Crystal & Symmetry & Method & ω$_{max}$ [cm-1] & Frequency of the uppermost LO branch as q → 0 [cm-1] & Average phonon frequency [cm-1] & Θ$_{D}$ from the first moment of the phonon DOS [K] & Width of the largest phonon bandgap [cm-1] & ZPVE [meV atom⁻¹] \\
\hline
BaGeB2Se6 & P1 & r2SCAN meta-GGA & 637 & 627 & 229 & 438 & 196 & 42.5 \\
K4ZrTe4 & P42/nmc & r2SCAN+rVV10 & 246 & 246 & 99 & 189 & 70 & 18.3 \\